{"compound": "L12 Fe3Pt", "system": "-1.5% biaxial strain in the (111) plane", "expt.": "unstrained Fe3Pt (Cu3Au type, Pm-3m): saturation moment per atom 2.24 μB (0 K, ordered state)", "method": "r²SCAN+SOC", "net moment [μB per atom]": 2.32}
{"compound": "PbSe2Sn", "space_group": "No. 186", "method": "DFT-HSE06", "theoretical smallest direct gap [eV]": 1.531}